Simulation summary

## MoS3 (molybdenum sulfide) (P21/m)
r2SCAN+rVV10 results
cell volume per atom: 21 Å^3/atom

## TaGdNaKO5 (P4/nmm)
r2SCAN meta-GGA results
crystallographic density D_x: 6.05 g/cm3
E_compound − E_competing phases: -12 meV/atom
cohesive energy (E_coh): 6.09 eV atom⁻¹

## SmPdAu2 intermetallic (P4/mmm)
r2SCAN meta-GGA results
remark: 4f moments left out
magnetic moment: 0.0 μB/atom

## CaAu2 intermetallic (Imma), (1 2 1) surface plane
DFT (PBE) results
E_surf: 0.6 J m⁻²